First-principles data

HSE06 hybrid DFT gives ScGaSe2Te (space group Imm2) (remark: doubtful: it includes the strain energy of another functional's geometry) a mixing enthalpy with respect to Immm Sc2Se2Te and Immm Ga2Se2Te of 67.87 meV per atom.